Simulation summary

## NbWS₂Te₂ [Cm], 2D form, number of layers: 1
r²SCAN+rVV10 results
density of states within about 0.2 eV of the Fermi level: 0.587 states/eV per atom

## Hf₂ZrSnS₈ [P2/m], tantalum on the hafnium site (site 2 of 2), 1 out of 4
PBE+D3(BJ) results
lattice constant a: 6.246 Å
lattice constant b: 3.585 Å
lattice constant c: 11.51 Å
mean distance from the doped site to its 6 nearest neighbours: 2.485 Å
change in volume per atom: -2.157 %

## HfZrSi4 [Amm2], (010) surface, 7.4 Å film
DFT-PBE results
work function: 4.54 eV

## PtSeTe [P3m1], 2D form, 2-layer slab
PBE+D3(BJ) results
remark: doubtful
work function: 5.07 eV

## Ge3Si5 [Amm2]
DFT-HSE06 results
calculated band gap: 1.06 eV

## Hg₂SeTe [R3m]
DFT-r2SCAN results
calculated band gap: 0.00 eV

## CoNiAl₂ [P2₁], (0 0 1)-oriented surface, t_film = 9.1 Å
DFT-PBE results
work function: 4.41 eV

## cubic Ca₂Si, (1 1 1)-oriented surface, t_film = 16.6 Å
r²SCAN+D3(BJ) results
calculated band gap: 0.85 eV
observed: bulk Ca2Si (Pnma): band gap 0.9 eV (298 K)